Calculations on Pt-doped Σ13 (510)[001] symmetric tilt grain boundary in bcc Mo (1 solute atom per 0.76 nm²) with DFT-PBEsol (remark: the same calculation in r2SCAN missed its lab check) yield a solute segregation energy to the lowest-energy site from a substitutional site in bulk Mo (negative if bound) of -0.99 eV.